We ran rev-vdW-DF2//r²SCAN+rVV10 on the reaction [C2H6N]* + WCl5 → Cl* + [C2H6N]WCl4* at a full inhibitor layer of bis(dimethylamino)dimethylsilane (bound by SiMe2(NMe2)2 → SiC4H12N* + C2H6N*; 1.1 per nm²) on clean TiN(100) (1.78 nm² supercell) (remark: not checked against measurements; in the adsorbed product the ligand only bridges to the surface; its electronic state is in doubt; other bonds change too) and found that its final-state energy with products adsorbed, relative to reactants at infinite separation is -4.07 eV.
We ran transition-state theory on r²SCAN+rVV10 on the reaction Hf(NMe2)4 → C8H23HfN4* + H* (by C-H scission; Hf(NMe2)4 = tetrakis(dimethylamido)hafnium) at a full inhibitor layer of butyltrihydroxysilane (bound by Si(nBu)(OH)3 → SiC4H11O3* + ½ H2; 5.4 per nm²) on clean W(110) surface (A = 1.48 nm², P = 10 Pa) (remark: not checked against measurements; from a constrained structure, not a true saddle; includes a rearrangement of the surface; other bonds change too; the final products' energy is unknown; the inhibitors move aside, over an unknown barrier; with estimated vibrations) and found that its log₁₀ of the net reaction rate per surface site (s⁻¹) at 150 °C, side reactions ignored is -97.5, its log₁₀ of the net reaction rate per surface site (s⁻¹) at 250 °C, side reactions ignored is -80.1 and its log₁₀ of the net reaction rate per surface site (s⁻¹) at 350 °C, side reactions ignored is -68.3.
When the reaction O-H* + Hf(NO3)4 → O-Hf(NO3)3* + HNO3 at a full inhibitor layer of butanethiol (bound by BuSH + OH* → C4H9S* + H2O; 3.3 per nm²) on amorphous HfO2 with 6.7 OH per nm² (1.19 nm² cell, gas at 10 Pa) is calculated with transition-state theory on r²SCAN+rVV10 (remark: not checked against measurements; from a constrained structure, not a true saddle; one patch of a glass that a learned potential made; with estimated vibrations), the log10 of the prefactor of the reaction from the adsorbed state in s⁻¹ at 250 °C is 13.1.
When the reaction Ru(PhEt)(Et-chd) → Ru(PhEt)* + Et-chd (Ru(PhEt)(Et-chd) = (1-ethyl-1,4-cyclohexadiene)(ethylbenzene)ruthenium) at a full inhibitor layer of (dimethylamino)trimethylsilane (bound by SiMe3(NMe2) + H* → SiC3H9* + C2H7N; 2.8 per nm²) on amorphous SiO2 with 4.1 OH/nm² (A = 1.45 nm², P = 10 Pa) is calculated with transition-state theory on HSE06-D3(BJ)//r²SCAN+rVV10 (remark: not checked against measurements; a higher saddle may lie on the way; crowded by its periodic images; from a constrained structure, not a true saddle; one patch of a glass that a learned potential made; the constraint may raise the top; the slab has a lower form; the true top may be higher; with estimated vibrations), the log10 of the first-order rate constant for reaction of the adsorbed species, in s⁻¹, at 250 °C is -24.2.
When bis(ethylcyclopentadienyl)ruthenium adsorbed on a full inhibitor layer of octylphosphonic acid (bound by OctPO3H2 → PC8H18O3* + ½ H2; 5.7 per nm²), less one molecule per cell, on clean Ru(0001) surface (A = 1.57 nm², P = 10 Pa) is calculated with transition-state theory on rev-vdW-DF2//r²SCAN+rVV10 (remark: not checked against measurements; the reference layer relaxed to a lower form; with estimated vibrations), the lg θ_eq for molecular adsorption at 250 °C, with no reactions considered is -9.3.
We ran r²SCAN+rVV10 on trihydrido(trimethylamine)aluminium adsorbed on a full inhibitor layer of butanethiol (bound by BuSH → C4H9S* + ½ H2; 6.1 per nm²) on clean Cu(111) surface (1.48 nm² supercell) (remark: not checked against measurements) and found that its molecular E_ads, negative for exothermic adsorption is -0.25 eV.